We ran RPBE on a gallium dangling bond back-bonded to three nitrogen atoms near the interface of SiO2 on polar Al0.25Ga0.75N faces (0.6 Å into the Al0.25Ga0.75N from interface 1, the metal face, (0001), of Al0.25Ga0.75N against SiO2, total charge 0, reaction: among the atoms of Ga• + HF, a step that breaks F-H and forms Al-F and O-H) (remark: one path at one site in one model; a more direct path may be much lower; an end point may not be fully relaxed; a doubtful saddle; no saddle lies above both ends; more than one step, with one saddle converged; not checked against measurements) and found that its energy of the transition state relative to the neutral dangling bond alone and HF in the gas is -0.13 eV.

When a Si dangling bond (backed by two Si and one Ge, a model of the Pb1 centre) near the interface of SiO2 on Si0.5Ge0.5(001) strained to Si (1.0 Å into the Si0.5Ge0.5 from interface 1, total charge 0, reaction: Si• + HF → Si-F + H) is calculated with DFT (r2SCAN) (remark: one path at one site in one model; a route with other bond changes is lower; the released atom ends up bonded, not free; not checked against measurements), the energy of the transition state relative to the neutral dangling bond alone and HF in the gas is 1.49 eV.

When a triply O-backbonded Ge dangling bond near the interface of nitrogen-incorporated GeO2 on Ge(001) (5.1 Å into the amorphous GeO2 from interface 1, total charge 0, reaction: Ge• + HF → Ge-F + H) is calculated with HISS (remark: one path at one site in one model; the released atom ends up bonded, not free; an end point may not be fully relaxed; more than one step, with one saddle converged; not checked against measurements), the energy of the transition state relative to the neutral dangling bond alone and HF in the gas is 1.58 eV.